DFT results

At the DFT (PBEsol) level, the band of the bend of SiH bonded to two Cl and Si (the lower in wavenumber of 2 such; one mode per cell) at the reacting site after the step SiH2Cl2(g) → SiHCl2* + H* (at the two atoms of one dimer (bare Si and bare Si)) on clean Si0.5Ge0.5(001)-2×1 (in-plane cell area of 2.5 nm²) (remark: not checked against measurements; the product may have lower forms; rough, from few k-points) shows an IR intensity per cell summed over both in-plane directions of 70 km/mol.

According to rev-vdW-DF2, the band of the O-H stretch of OH bonded to two Al (the 2nd highest in wavenumber of 3 such; one mode per cell) on a-Al2O3 with 7.2 surface OH sites per nm² (in-plane cell area of 1.1 nm²) (remark: not checked against measurements; one small patch, and a learned potential made the glass) has an IR band intensity per simulation cell (electric field along the surface normal) of 38 km/mol.

According to DFT (PBEsol), the band of the bend of SiH bonded to three Si (10 modes per cell) at the reacting site before the step Si-H* + Hf(NEtMe)4 → Si-Hf(NEtMe)3* + HNEtMe on (111) face of silicon with one hydrogen atom chemisorbed on each outermost atom (in-plane cell area of 1.2 nm²) (remark: not checked against measurements; rough, from few k-points) has an IR intensity per cell summed over both in-plane directions of 3100 km/mol.

At the rev-vdW-DF2 level, the band of the O-C stretch of CH3 bonded to O (mixed with the skeletal bend at Si bonded to C and three O; 2 modes per cell) at the reacting site after the step O-H* + SiPh(OMe)3 → O-SiPh(OMe)2* + MeOH on α-cristobalite SiO2(101) surface with 4.9 single silanol groups per nm² (in-plane cell area of 1.6 nm²) (remark: not checked against measurements; the product may have lower forms) shows an IR band intensity per simulation cell (electric field along the surface normal) of 9.6 km/mol.

According to DFT (PBEsol), the band of the twist of NH2 bonded to Hf and Si (mixed with the rock of NH2 bonded to Hf and Si; 2 modes per cell) at the reacting site after the step N-H* + Hf(OMe)4 → N-Hf(OMe)3* + MeOH on β-Si3N4(0001) covered with NH2 (6.0 nm⁻²) and NH (6.0 nm⁻²) (in-plane cell area of 1.5 nm²) (remark: not checked against measurements; the product may have lower forms) has an IR band intensity per simulation cell (electric field along the surface normal) of 23 km/mol.

According to DFT (PBEsol), the band of the Ge-S stretch of SH bonded to Ge (one mode per cell) at the reacting site after the step H2S(g) → SH* + H* (at two bonded surface atoms (bare Ge and bare Ge)) on Ge(110) surface with all other sites capped by H (in-plane cell area of 1.4 nm²) (remark: not checked against measurements; the product may have lower forms) has an IR band intensity per simulation cell (electric field along the surface normal) of 5.0 km/mol.